DFT results

- n = 2 Ruddlesden–Popper Sr₃Ti₂O₇: LDA (remark: the same calculation in r2SCAN+rVV10 missed its lab check) ε_s (at 0 K) 90
- strontium hafnium oxide Sr₄Hf₃O₁₀ [P2₁/c, #14]: LDA (remark: the Ruddlesden-Popper cell can't hold tilts that may lower it) ε_s (at 0 K) 24
- orthorhombic CaTiO₃ [Pnma, #62]: LDA (remark: the same calculation in r2SCAN+rVV10 missed its lab check; functionals disagree over twofold along one direction; the soft mode is very sensitive to the pseudopotentials; r2SCAN+rVV10 overestimates undoped CaTiO3's permittivity) ε_s (at 0 K) 194
- rhombohedral BiAlO3 [R3c]: r2SCAN+rVV10 with PBEsol's Born charges and ε∞ (remark: not checked against measurements; the cell is polar, so this may be a frozen ferroelectric's response) ε_s (at 0 K) 54
- strontium cerium oxide SrCeO₃ [Pnma, #62]: r2SCAN+rVV10 with PBEsol's Born charges and ε∞ ε_s (at 0 K) 26